First-principles data

Compound	Case	Functional	Mean distance to the closest neighbouring atom [Å]	Vertical distance between the top and bottom atoms [Å]	Lattice constant a [Å]	Lattice parameter b [Å]	Mean bond length between the Sn site and its 6 nearest neighbours [Å]
Sn2VS4Se2	sheet	DFT-PBE	2.497	3.275	3.636	19.30	2.647